Simulation summary

With r2SCAN, we obtain for Fe5Ni2Mg5O7 [P4/mmm] a formation enthalpy of -1.8 eV per atom.

With r2SCAN+rVV10, we obtain for strontium nitride bromide [R-3m] a formation enthalpy of -1.6 eV per atom.

With r2SCAN, we obtain for ordered Ta0.5Nb1.5BeB [Pmm2] a formation enthalpy of -0.5 eV per atom.

With r2SCAN, we obtain for InAgZr2 [P4/mmm] a formation enthalpy of -0.2 eV per atom.

With PBE, we obtain for PbReO4Cl [Pmn21] a formation enthalpy of -1.6 eV per atom.

Calculations on CdPdO2 [Pmna] with r2SCANh yield a formation enthalpy of -0.9 eV per atom.

Calculations on Y2SiCl2 [R-3m] with r2SCAN+rVV10 yield a formation enthalpy of -1.9 eV per atom.

Calculations on TaCs3Te4 [R3c] with PBE yield a formation enthalpy of -0.8 eV per atom.

With HSE06, we obtain for MnCa2O3 [Fddd] a formation enthalpy of -2.6 eV per atom.

Calculations on Be2Rh2Ca3Si4 [Immm] with r2SCAN yield a formation enthalpy of -0.5 eV per atom.

With HSEsol, we obtain for ordered Ba0.5Sr0.5HgO2 [C2/m] a formation enthalpy of -1.7 eV per atom.

Calculations on ZnLi2Ge [Pmmn] with r2SCAN yield a formation enthalpy of -0.3 eV per atom.

Calculations on ZnK2SiTe4 [C222] with r2SCAN yield a formation enthalpy of -0.7 eV per atom.

With r2SCAN, we obtain for SrPbFe2O5 [P4/mmm] a formation enthalpy of -1.9 eV per atom.

Calculations on RbScBr3 [P63/mmc] with r2SCAN+rVV10 yield a formation enthalpy of -1.9 eV per atom.

Calculations on potassium hypochromate [I-42m] with PBE yield a formation enthalpy of -1.8 eV per atom.